Computed values

r²SCAN on r²SCAN+rVV10 geometries run on free-standing (100) slab of antipolar orthorhombic (Pbca) HfO2 with 6 cation layers, indexed on a 10.0 × 5.2 × 5.0 Å cell, with 1 × (3 O replaced by 2 N) on each face per 26 Å² cell (remark: not checked against measurements) finished: surface energy σ (mean of both faces, relative to the crystal and free NH3 and H2O at 0 K) = 5.20 J/m^2, energy with respect to the bulk monoclinic (P21/c) phase and isolated NH3 and H2O molecules at 0 K = 1466.9 meV per cation, total energy of the corresponding bulk phase relative to the bulk m-phase (P21/c) = 44.1 meV per cation, net energy cost per swap of 3 O in the bare film for 2 N, supplied by NH3 with loss of H2O (negative if downhill) = 5.070 eV, size of the vacuum-level shift from one face to the other = 0.00 eV
one-shot HSE06 on r²SCAN+rVV10 orbitals and geometries run on a free-standing (110) film of 8 cation layers cut from polar orthorhombic (Pca21) ZrO2, polar axis c, with 1 HCl taken up on each face per 37 Å² cell (remark: not checked against measurements) finished: surface energy σ (mean of both faces, relative to the crystal and free HCl at 0 K) = 0.45 J/m^2, formation energy relative to monoclinic P21/c bulk and gas-phase HCl at 0 K = 193.2 meV per cation, total energy of the corresponding bulk phase relative to the bulk m-phase (P21/c) = 62.4 meV per cation, [E(slab + n HCl) − E(bare slab) − n E(HCl)]/n = -2.506 eV